Computed values

CuSrO₆I in P3̄1m was studied in MACE-MPA-0 (machine-learned potential), where its bulk elastic modulus equals 57 GPa.
Within MACE-MPA-0 (machine-learned potential), MgPb₃Se₄ in I4/mmm is found to have a G_H of 21.70 GPa, a VRH Young's modulus of 56.32 GPa, an elastic stiffness constant C11 of 95.40 GPa, an elastic stiffness constant C12 of 19.69 GPa, an elastic stiffness constant C13 of 21.05 GPa and an elastic stiffness constant C33 of 103.8 GPa.
Pd₇Nb₆ in R3̄m was studied in r²SCAN, where its DOS near E_F (about ±0.4 eV) equals 1.037 states/eV per atom.
Within GGA-PBEsol, MoNa₃O₄ in I4̄2m (in the Na₃CrO₄ lattice) is found to have a nearest-neighbor distance averaged over all atoms of 2.028 Å and an average of the 4 shortest interatomic distances from the Mo site of 1.831 Å.